DFT-HSE06 run on Ga₇AlN₅P₃ [Pm, No. 6], neutral N interstitial, 32-atom supercell finished: calculated widest gap near the Fermi level = 0.491 eV, calculated gap between filled and empty levels = 0.491 eV, net spin moment of the cell = 1 μB, largest spin moment on one atom = 0.351 μB